1. Pb₄Se₂STe (Cm, monoclinic): DFT-LDA shear modulus (VRH average) 32.86 GPa, Hill Young's modulus EH 82.59 GPa, maximum zone-centre vibrational frequency of the computational cell 176.5 cm-1, Poisson's ratio (Voigt–Reuss–Hill average) 0.257, speed of sound (longitudinal, polycrystalline) 3.409 km s⁻¹, polycrystalline transverse sound velocity 1.951 km s⁻¹
2. Pb2MgI6 (P-31m): HSE06+D3 V/N 42 A^3/atom
3. C₃Si₇ (R3m, rhombohedral): DFT (PBEsol) ρ_calc 2.941 g cm⁻³, mean nearest-neighbour distance 1.996 angstrom, a 3.046 angstrom, cell parameter along the c axis 49.03 angstrom, average C-site bond length (4 nearest neighbors) 1.835 angstrom
4. Mg₂ZnAl (P6₃/mmc, hexagonal): PET-OMat-S (machine-learned potential) bulk modulus K 49 GPa